Simulation summary

Q: What does RPBE//r2SCAN+rVV10 give for the reaction Zn* + TaF5(g) → [1 Ta in Zn's place, with 3 F adsorbed]* + ZnF2(g) at a top Zn atom (originally bonded to 3 O) on adsorbate-free wurtzite ZnO(10-10) (in-plane supercell area: 1.34 nm2) (remark: not checked against measurements)?
A: The conversion reaction energy is -0.07 eV.

Q: What does r2SCAN ΔSCF on r2SCAN+rVV10 geometries give for an Al atom (bonded to 3 C, and to 3 Ru of the surface) of intact adsorbed AlEt3 on bare Ru(0001) surface (adsorbate coverage of 0.99 per nm²) (remark: not checked against measurements; partly dissociated, with a bond stretched by over 18%)?
A: The core-level Al 2p3/2 binding-energy shift (relative to Al bonded to 3 C in gaseous AlEt3, after adding the adsorbate-free surface's work function) is -1.16 eV, the initial-state part of the Al 2p3/2 shift (relative to Al bonded to 3 C in gaseous AlEt3, after adding the adsorbate-free surface's work function) is 1.73 eV and the final-state (screening) part of the Al 2p3/2 shift (relative to Al bonded to 3 C in gaseous AlEt3, after adding the adsorbate-free surface's work function) is -2.89 eV.

Task: estimate the ωB97M-V//ωB97X-D3(BJ) result for the gas-phase dissociative ionization e⁻ + HiPr-fmd → CH3CHNHCHNCH(CH3)2 + CH3⁺ + 2 e⁻ (parent molecule: N,N'-diisopropylformamidine).
Answer: thermodynamic threshold energy at 0 K 13.21 eV

Task: estimate the harmonic transition-state theory on r2SCAN+rVV10//rev-vdW-DF2 result for the decomposition of surface-bound MoO(OH)Cl2 to surface-bound MoO2Cl2 and hydrogen adatom on Mo(111) (remark: the same calculation in rev-vdW-DF2 missed its lab check on barriers).
Answer: 200 °C forward rate constant, log10(k/s⁻¹) 3.6, 300 °C forward rate constant, log10(k/s⁻¹) 5.2, 400 °C forward rate constant, log10(k/s⁻¹) 6.3 and log10(k_rev/s⁻¹) at 300 °C, per site at unit coverages -0.5

Q: What does LC-ωPBE + transition-state theory with a kT/h prefactor give for a Si dangling bond with two C back-bonds and one N back-bond near the nitridated SiO2/4H-SiC(11-20) interface (0.6 Å into the 4H-SiC from interface 1, total charge 0, reaction: Si• + HF → Si-F + H) (remark: one path at one site in one model; the products have a lower arrangement; not checked against measurements)?
A: The log10 of the backward rate constant in s⁻¹, including ZPE correction, at 125 °C is -1.9 and the log10 of the backward rate constant in s⁻¹, including ZPE correction, at 400 °C is 4.4.

Task: estimate the r2SCAN+rVV10 on rescaled rev-vdW-DF2 geometries result for a γ-TiAl(110) slab with one Sn-for-Al substitution in the top atomic layer of its Al-terminated surface (Miller indices in the 4-atom cell setting) (remark: the same calculation in rev-vdW-DF2 missed its lab check on pure metals; the slab may have a lower magnetic state).
Answer: formation energy of substitutional Sn on the Al site (relative to bulk solid α-Sn and Al) -0.53 eV and segregation energy relative to the equivalent site 5.5 Å below the surface (negative if this site is favored) -0.75 eV

Task: estimate the r2SCAN + SOC result for Hf5Sn3 (P63/mcm) (r2SCAN structure).
Answer: ballistic-limit conductance per cross-sectional area, current crossing the (0001) plane 0.344 ×10¹⁵ S/m², ballistic-limit conductance per cross-sectional area, current crossing the (10-10) plane 0.213 ×10¹⁵ S/m², ballistic-limit conductance per cross-sectional area, current crossing the (11-20) plane 0.211 ×10¹⁵ S/m² and ballistic-limit conductance per cross-sectional area, current crossing the (10-11) plane 0.309 ×10¹⁵ S/m²

Q: What does r2SCAN ΔSCF on r2SCAN+rVV10 geometries give for a surface O atom (bonded to H, and to F of the adsorbate; donating an H bond to O; 1.6 Å above the adsorbate-free surface's top heavy atom) beside reacted F2 (split into FHO (with OH from the slab, with no bond to the surface) and F (on Si)) on α-quartz SiO2(0001) with 9.7 geminal silanols per nm² (coverage 0.70 per nm²) (remark: its lab check passed, but had no case like this; other products may be lower)?
A: The initial-state part of BE(O 1s) − BE(substrate O 1s) is 2.19 eV.

Q: What does r2SCAN+rVV10 give for hexafluoroacetylacetone (enol) adsorbed on amorphous Si2N2O with 1.7 NH2, 3.4 OH and 3.4 NH per nm² (intact molecule, surface coverage 0.85 nm^-2) (remark: one small patch, and a learned potential made the glass; the surface is metastable, as it has a lower form; at best metastable, as a reacted form is lower in r2SCAN+rVV10)?
A: The deformation energy of the substrate is 2.22 eV, the molecular deformation energy on adsorption is 3.67 eV, the interaction energy between the deformed adsorbate and the deformed surface is -6.73 eV and the dispersion component of the adsorption energy from the nonlocal correlation functional is -0.61 eV.

Q: What does ωB97M-V//r2SCAN+rVV10 give for a neutral Sb atom on As's site in clean (111)B surface of GaAs with 2×2 reconstruction (1.66 nm² simulation cell) (remark: r2SCAN+rVV10 missed its lab check)?
A: The segregation energy from the fifth atomic layer to an adatom's place (negative if favourable) is -0.57 eV, the segregation energy from the fifth atomic layer to the top atomic layer (a site that bears an adatom) (negative if favourable) is -0.15 eV, the segregation energy from the fifth atomic layer to the top atomic layer (a threefold site) (negative if favourable) is -0.25 eV and the seg. energy (5th → 3rd atomic plane, negative if the 3rd is preferred) is -0.02 eV.

Task: estimate the B3LYP-D4/C-PCM with no outer waters result for the aqueous [SiF(OH)3] complex (tetrahedrally coordinated, S = 0 state).
Answer: highest ν_harm 3800 cm^-1

Task: estimate the optB88-vdW//rev-vdW-DF2 result for Nb(CH3)2Cl2 surface species on a NbSi2(10-12) slab with silicon termination (remark: the same calculation in rev-vdW-DF2 missed its lab check; the surface itself rearranges; some starts fell apart, so it may be short-lived).
Answer: ΔE_form (ref. Nb(s), CH4(g), HCl(g), H2(g)) -2.02 eV